Computed values

r2SCAN+rVV10 predicts that Hf2TeS3 (space group P-3m1) has a mass per unit volume of 6.43 g/cm^3, a decomposition energy (negative if stable) of 21 meV atom⁻¹ and an E_coh of 5.76 eV atom⁻¹.